First-principles data

DFT (r2SCAN) run on SrAg2Al5 in Immm, Cu substituting for Ag, 1 in 8 finished: lattice constant a = 4.161 Å, lattice constant b = 7.469 Å, lattice constant c = 10.08 Å, mean distance from the doped site to its 7 nearest neighbours = 2.549 Å, change in volume per atom = -1.238 %
DFT (r2SCAN) run on hexagonal Mg2Rh in No. 189, silver at the magnesium position (Ag_Mg) (12-fold site), on 1 of 18 sublattice sites finished: lattice constant a = 7.474 Å, lattice constant c = 3.104 Å, mean distance from the doped site to its 12 nearest neighbours = 2.885 Å, change in volume per atom = -0.531 %
DFT (r2SCAN) run on Zr5MnSb3 in P63/mcm, Nb substituting for Zr (8-fold site), 1 in 20 finished: lattice constant a = 8.650 Å, lattice constant c = 5.822 Å, mean distance from the doped site to its 8 nearest neighbours = 3.003 Å, change in volume per atom = -0.713 %
DFT (r2SCAN) run on A15 PtV3 in No. 223, tin at the platinum position (Sn_Pt), on 1 of 8 sublattice sites finished: lattice constant a = 4.801 Å, mean distance from the doped site to its 12 nearest neighbours = 2.723 Å, change in volume per atom = 1.117 %
DFT (r2SCAN) run on L12 Ni3Ge in Pm-3m, Pt substituting for Ge, 1 in 8 finished: lattice constant a = 3.544 Å, mean distance from the doped site to its 12 nearest neighbours = 2.543 Å, change in volume per atom = 0.998 %
DFT (r2SCAN) run on tetragonal B2Mo2Ta in No. 127 finished: lattice constant a = 6.099 Å, lattice constant c = 3.176 Å
hybrid DFT (HSE06) run on GaNbO4 in C2/m, Se substituting for O (site 1 of 4), 1 in 24 finished: lattice constant a = 13.01 Å, lattice constant b = 3.764 Å, lattice constant c = 6.653 Å, mean distance from the doped site to its 2 nearest neighbours = 2.363 Å, change in volume per atom = 4.006 %
DFT (r2SCAN) run on orthorhombic CrV11 in No. 65 finished: lattice constant a = 4.196 Å, lattice constant b = 12.61 Å, lattice constant c = 5.933 Å, density = 6.481 g/cm³, mean distance to the nearest neighbour = 2.544 Å, shortest distance between two atoms = 2.521 Å
DFT (r2SCAN) run on MgCd7Se4Te4 in P3m1 finished: lattice constant a = 4.476 Å, lattice constant c = 29.21 Å
DFT (r2SCAN) run on tetragonal Al2Ru3Ti in No. 123 finished: lattice constant a = 3.026 Å, lattice constant c = 8.956 Å
DFT (r2SCAN) run on triclinic Cu2S4Tl2Zr in No. 2, selenium at the sulfur position (Se_S) (3-fold site), on 1 of 12 sublattice sites finished: lattice constant a = 3.797 Å, lattice constant b = 7.195 Å, lattice constant c = 7.724 Å, mean distance from the doped site to its nearest neighbour = 2.430 Å, change in volume per atom = 0.987 %
DFT (r2SCAN) run on GaAlP2 in P3m1 finished: lattice constant a = 3.852 Å, lattice constant c = 6.346 Å
hybrid DFT (HSE06) run on trigonal La2Lu3O9Y in No. 156 finished: lattice constant a = 3.713 Å, lattice constant c = 17.70 Å
DFT (r2SCAN) run on orthorhombic C3Hf4O in No. 65 finished: lattice constant a = 6.554 Å, lattice constant b = 9.220 Å, lattice constant c = 3.260 Å
DFT (r2SCAN) run on rhombohedral O3PtSr in No. 148 finished: lattice constant a = 5.542 Å, lattice constant c = 15.88 Å, density = 7.803 g/cm³, mean distance to the nearest neighbour = 2.098 Å, shortest distance between two atoms = 2.036 Å
DFT (PBEsol) run on trigonal Ba3BiO9Sc2 in No. 164 finished: lattice constant a = 5.890 Å, lattice constant c = 7.230 Å